{"formula": "In9AlGa2N12", "sg": "P31m", "xc": "PET-OMat-S (machine-learned potential)", "atomic volume [Å³ per atom]": 15}
{"formula": "Ge1 Si7 Ti4", "sg": "C2, No. 5", "xc": "GGA-PBE", "lattice parameter along the a axis [Å]": 8.597, "b [Å]": 8.323, "c [Å]": 4.834, "lattice angle β of the conventional cell [deg]": 90.03}
{"formula": "Nb", "sg": "Im-3m, No. 229", "case": "Sc at a substitutional site, 1 in 32", "xc": "PET-OMat-S (machine-learned potential)", "substitution energy [eV]": 0.7}
{"formula": "Al6 Mo1 Ti1", "sg": "P4/mmm, No. 123", "case": "substitutional Zr impurity at the Ti site, under -1.2% of biaxial strain in the (001) plane, 1 in 4", "xc": "PET-OMAD-S (machine-learned potential)", "substitution energy [eV]": -0.1}
{"formula": "(010)-oriented Br4 In1 Rb1 surface", "sg": "P2_1/c, No. 14", "case": "3.6 Å film", "xc": "HSE06@PBE", "computed electronic band gap [eV]": 3.6}
{"formula": "Fe3 Mn2", "sg": "C2/m, No. 12", "xc": "DFT-LDA", "lattice parameter along the a axis [Å]": 7.971, "b [Å]": 2.399, "c [Å]": 5.888, "volumetric mass density [g/cm³]": 9.393, "⟨dNN⟩ [Å]": 2.382, "lattice angle β of the conventional cell [deg]": 119.4}
{"formula": "InBAsP", "sg": "Pmn21", "case": "(100) surface, 3.7 Å film", "xc": "GGA-PBEsol", "ionisation energy [eV]": 5.5}
{"formula": "La3 O6 Y1", "sg": "Pm, No. 6", "xc": "DFT-LDA", "E_form [eV/atom]": -3.8}